Computed values

Compound, Symmetry, Method, Result
orthorhombic AgGaSe2O6, Pnma, DFT-r2SCAN, electron DOS effective mass 0.76 mₑ; Nc at room temperature 1.7e+19 cm⁻³; energy separation between the two lowest conduction bands 0.18 eV; hole effective mass mh* 6.2 mₑ; hole density-of-states effective mass 10 mₑ; effective density of states at the valence band edge at room temperature 8.1e+20 cm⁻³
trigonal Mn2PbTlCl8, P-3, r2SCAN+U+rVV10, electron DOS effective mass 0.32 mₑ; Nc at room temperature 4.6e+18 cm⁻³; ΔE to next CB (same spin) 4.50 eV; opposite-spin CB edge relative to the overall CB minimum 4.02 eV; hole effective mass mh* 4.2 mₑ; hole density-of-states effective mass 6.5 mₑ
monoclinic BeNaKCl4, P2_1/m, r2SCAN+rVV10, electron DOS effective mass 0.43 mₑ; Nc at room temperature 7.1e+18 cm⁻³; energy separation between the two lowest conduction bands 1.34 eV; hole effective mass mh* 3.2 mₑ; hole density-of-states effective mass 4.3 mₑ; effective density of states at the valence band edge at room temperature 2.2e+20 cm⁻³
hexagonal Na2CO3, -, DFT-r2SCAN, electron DOS effective mass 0.61 mₑ; Nc at room temperature 1.2e+19 cm⁻³; energy separation between the two lowest conduction bands 1.41 eV; hole effective mass mh* 2.3 mₑ; hole density-of-states effective mass 3.2 mₑ; effective density of states at the valence band edge at room temperature 1.5e+20 cm⁻³